First-principles data

InGa2SnO6(010) (space group Pnnm) | r2SCAN | surface energy γ: 0.6 J m-2
BeI2 (space group Ibam), (130) surface | r2SCAN+rVV10 | surface energy γ: 0.1 J m-2
Pb4Zr3TiO12(001) (space group P21) | r2SCAN | surface energy γ: 0.8 J m-2
TiWRe2(01-18) (space group R-3m) | r2SCAN | surface energy γ: 3.4 J m-2
MoTc4Si3(10-1) (space group C2/m) | r2SCAN | surface energy γ: 2.3 J m-2
Sr3Ge2O7(001) (space group I4/mmm) | r2SCAN | surface energy γ: 0.7 J m-2
HfGe4S6(10-10) (space group R3c) | r2SCAN+rVV10 | surface energy γ: 0.2 J m-2
BeSiP2(031) (space group C222) | r2SCAN | surface energy γ: 1.3 J m-2
CsMnGaF7(100) (space group C2) | r2SCAN (remark: perhaps lowered by a distortion) | surface energy γ: 0.5 J m-2
TiAl7(112) (space group P4/mmm) | r2SCAN | surface energy γ: 1.0 J m-2
TlCdAsSe3(101) (space group Pmn21) | r2SCAN+rVV10 | surface energy γ: 0.4 J m-2
Pd4Pt16As5Se11(001) (space group P1) | r2SCAN | surface energy γ: 0.8 J m-2
Sr2CaTi3Pd6Sb6(10-13) (space group P3m1) | r2SCAN | surface energy γ: 1.0 J m-2
Cd6InSb4I3(12-32) (space group R3) | r2SCAN+rVV10 | surface energy γ: 0.4 J m-2
Ta13Nb2(110) (space group P42/mnm) | r2SCAN | surface energy γ: 2.7 J m-2
Sr3Bi2O (space group Cmcm), (130) surface | r2SCAN+rVV10 | surface energy γ: 0.6 J m-2
La4IrO7(100) (space group C2/m) | r2SCAN | surface energy γ: 1.0 J m-2
Ti4SiAs3 (space group P-6m2), (20-21) surface | r2SCAN | surface energy γ: 1.3 J m-2
LaAg8Al4(101) (space group I4/mmm) | r2SCAN | surface energy γ: 1.1 J m-2
Ge5P6(100) (space group P21/m) | r2SCAN | surface energy γ: 0.0 J m-2
La3GaO6 (space group R-3), (21-31) surface | PBEsol | surface energy γ: 0.7 J m-2
HfCu4Si2(111) (space group P42/mnm) | r2SCAN | surface energy γ: 1.8 J m-2
CsGaBr4(211) (space group Pna21) | r2SCAN | surface energy γ: 0.1 J m-2
Pt4PbGe6P6(31-42) (space group R-3) | PBEsol | surface energy γ: 1.3 J m-2
AcAlO3(210) (space group Pm-3m) | r2SCAN | surface energy γ: 1.6 J m-2
YSbSe3(100) (space group Pnma) | r2SCAN | surface energy γ: 0.1 J m-2
Ti3O(01-12) (space group R-3c) | r2SCAN | surface energy γ: 2.2 J m-2
Ga7AsN8 (space group Cmc21), (010) surface | r2SCAN+rVV10 | surface energy γ: 0.2 J m-2
K4Dy3BiSe8(12-32) (space group R-3m) | r2SCAN | surface energy γ: 0.5 J m-2
Ti7Ta5C9(132) (space group Cm) | r2SCAN | surface energy γ: 2.2 J m-2
AgBiO2(110) (space group Aem2) | r2SCAN+rVV10 | surface energy γ: 0.9 J m-2
LiMoOBrF4(001) (space group P1) | r2SCAN+rVV10 (remark: may be polar) | surface energy γ: 0.1 J m-2